crystal & symmetry & system & method & remark & result \\
\hline
MnO8TaZr2 & No. 12 & - & r²SCAN+U shifted to the HSE06 gap & - & direct-transition absorption onset at α = 10 × 10⁴ cm⁻¹ 5.10 eV \\
BaZrO3 & I4/mcm & interstitial Zr, in the growth that favours it most & r²SCAN with HSE06 band edges & - & formation energy (charge +4, Fermi level at VBM) -9.02 eV; formation energy (charge +2, Fermi level at VBM) -1.36 eV \\
AuF & Pnma & 197Au Mössbauer spectrum & r²SCAN+rVV10 & - & Au quadrupole splitting 0.42 mm/s; Vzz at the Au nucleus 3.96 ×10²¹ V/m²; EFG asymmetry parameter η at the Au site 0.09 \\
KMnH2Cl8 & P-1 & - & r²SCAN+U+rVV10 & - & in-plane hole effective mass m*h,∥ 6.3 mₑ; density of states effective mass of holes 6.8 mₑ; valence band effective density of states Nv at 300 K 4.4e+20 cm⁻³; valence-band separation Ev1 − Ev2 within the VBM spin channel 0.02 eV; energy spacing ΔE between the α- and β-spin valence-band tops 0.02 eV \\
Al3MnRu4 & No. 123 & - & r²SCAN+SOC & - & orbital moment μL of Mn for b-axis magnetisation 0.016 μB; orbital moment μL of Ru for b-axis magnetisation 0.014 μB; Mn orbital moment for magnetization along the c axis 0.023 μB; Ru orbital moment for magnetization along the c axis 0.014 μB \\
AlInS3 & No. 36 & - & r²SCAN and r²SCAN+rVV10 & signs depend on the cell's orientation & Pockels tensor component r33 -0.59 pm/V \\
IO12Y6 & No. 148 & - & DFT-r2SCAN & - & total magnetic moment per atom 0.0 μ_B/atom \\
Ir3Si2Sr & No. 191 & 193Ir Mössbauer spectrum & DFT-r2SCAN & - & Ir quadrupole splitting 1.79 mm/s; Vzz at the Ir nucleus 11.6 ×10²¹ V/m²; EFG asymmetry parameter η at the Ir site 0.15 \\